| Crystal | Symmetry | System | Functional | Remark | Total magnetization of the cell [Bohr magnetons] | Largest on-site spin moment [Bohr magnetons] |
|---|---|---|---|---|---|---|
| rhombohedral VZnLa2O6 | R-3 | neutral antisite vanadium on the La sublattice, 30-atom simulation cell | r2SCAN+rVV10 | - | 5 | 1.769 |
| orthorhombic TiCrAgS4 | I212121 | Bi_Ti defect, site fraction 1/4 | DFT-PBEsol | - | 11 | 2.566 |
| orthorhombic Ga3In4P6As | Imm2 | V_In⁰ defect (site 2 of 4), 28-atom simulation cell | DFT (r2SCAN) | doubtful: the moment doesn't fit the electron count, so bands are partly filled on this k-mesh | 1.344 | 0.222 |
| orthorhombic V2O5 | Fdd2 | Vac_O⁰ defect (site 3 of 3), 28-atom simulation cell | DFT (LDA) | - | 2 | 1.003 |